DFT results

We ran DFT (r2SCAN) on Ni$_{6}$Ge$_{2}$As (No. 189) and found that its elastic constant (C11) is 267 GPa, its elastic constant (C12) is 142 GPa, its elastic constant (C13) is 173 GPa, its elastic constant (C33) is 172 GPa and its elastic constant (C44) is 80.5 GPa. When LiMg4Ru2H13 (P63/mmc) is calculated with DFT (r2SCAN), the hole mass (in the ab plane) is 13 m_e and the hole mass (along c) is 20 m_e. We ran r²SCAN+rVV10 shifted to the HSE06 gap on Na$_{4}$SrAs$_{2}$ (No. 166) and found that its refractive index at 589 nm (across c) is 3.21 and its refractive index at 589 nm (along c) is 3.29. When Sr$_{3}$Ca$_{7}$Au$_{4}$ (No. 12) is calculated with DFT (r2SCAN), the volume is 33.0 Å³ per atom.